Q: What does LDA give for neutral H in an interstitial position in ilmenite-type magnesium metasilicate (40-atom cell, from the pure elements)?
A: The formation energy is 4.56 eV.

Q: What does PBEsol give for substitutional Zn on the Co site in B2 CoFe [Pm-3m] (1 in 16) (remark: doubtful)?
A: The density of states within about 0.4 eV of the Fermi level is 0.809 states/eV per atom and the spin polarisation near the Fermi level is -60.43 %.

Q: What does PBEsol give for monoclinic LiAgCo2O4 [C2/m]?
A: The formation energy is -1.06 eV/atom.

Task: estimate the PBEsol result for orthorhombic Y2Sc2In2GaN7 [Imm2].
Answer: mean distance from Ga to its 6 nearest neighbours 2.248 Å

Task: estimate the r²SCANh result for γ-germanium nitride.
Answer: calculated widest gap near the Fermi level 3.360 eV and calculated gap between filled and empty levels 3.360 eV

Q: What does PET-OMAD-S (machine-learned potential) give for CsCl-type cesium auride(110) (6.2 Å film)?
A: The surface energy is 0.16 J/m2.

Task: estimate the LAK result for hexagonal Ca3Ag3P2As(10-10) [P-62m] (18.1 Å film) (remark: doubtful).
Answer: work function 2.47 eV

Q: What does PBEsol give for monoclinic In3Ga2Al3PN7 [Cm]?
A: The density is 5.353 g/cm³, the mean distance to the nearest neighbour is 1.977 Å, the lattice constant a is 22.20 Å, the lattice constant b is 3.347 Å, the lattice constant c is 5.803 Å and the β of the conventional cell is 93.31 °.